crystal  system  theory  remark  result
substitutional Si_Zr in a TiN(111)/o-Hf0.5Zr0.5O2/TiN(111) stack  at interface 1, 2.1 Å from the electrode's outer plane, bonded to 6 O, 6.3×10¹³ per cm²  GGA-PBEsol  one site in one model; the defect moves or rebonds away from this site; includes another atom's leaving its site  number of Bader electrons that the electrode gains from the defect -0.22; Bader charge of the Si atom -0.31 e
ZrO2 with an amorphous structure  reaction Zr-O + H2 → Zr-H + H-O of one molecule with one Zr-O bond, single typical site: bond length 2.13 Å, Zr under attack with 6 O neighbors, departing O with 3 Zr neighbors and angles to the bond of 110° and 143°  r2SCAN+rVV10  this method missed its lab check on reaction energies; a learned potential made the glass; other bonds change too; the search is unsure in glasses with a metal; the attacked bond doesn't fully break  reaction energy (from the free gas and the empty glass, negative if favourable) 1.54 eV